Computed values

| formula | symmetry | case | theory | remark | defect formation enthalpy ΔH_f [eV] |
|---|---|---|---|---|---|
| ZrSnSe4 | C2/m | neutral V_{Zr}, 36-atom simulation cell, with respect to the elemental phases | PBE+D3(BJ) | - | 7.06 |
| wurtzite AlN | P63mc | neutral Al vacancy, 36-atom cell, Al-rich | r²SCAN | - | 9.57 |
| BiTaS4 | Cm | neutral V_{Ta}, 36-atom simulation cell, with respect to the elemental phases | PBE+D3(BJ) | - | 4.87 |
| BaSrGa4Te8 | C2 | neutral V_{Te} (site 2 of 4), 28-atom simulation cell, with respect to the elemental phases | vdW-DF-cx | - | 1.95 |
| ScGa3O6 | Cm | neutral V_{O} (next to 2 Ga and 1 Sc), 30-atom simulation cell, with respect to the elemental phases | GGA-PBE | - | 4.62 |
| ordered Sb2Se1.5Te1.5 | P-1 | neutral Te_{Sb} (next to 2 Se and 4 Te), 30-atom simulation cell, with respect to the elemental phases | GGA-PBE | doubtful: it includes the strain energy of another functional's geometry | 0.89 |
| Pb2CdS2Se | P3m1 | neutral Se-on-Pb antisite (next to 6 S), 24-atom cell, from the pure elements | GGA-PBEsol | - | 1.80 |
| BaAg2O2 | I4_1/amd | neutral V_{Ag}, 30-atom simulation cell, with respect to the elemental phases | PET-OMAD-S+D3(BJ) (machine-learned potential) | - | 0.62 |
| TaNbS2Se2 | P-6m2 | neutral V_{Nb}, 24-atom simulation cell, with respect to the elemental phases | PBE+D3(BJ) | - | 5.91 |
| Al6P5As | Pm | neutral V_{Al} (site 2 of 6), 24-atom simulation cell, with respect to the elemental phases | RPBE | doubtful: it includes the strain energy of another functional's geometry | 4.56 |
| In3GaPSb3 | Amm2 | neutral P vacancy, 32-atom cell, from the pure elements | r²SCAN | - | 2.51 |
| InGaPSb | P2221 | neutral H interstitial, 32-atom cell, from the pure elements | SevenNet-0 (machine-learned potential) | - | 0.57 |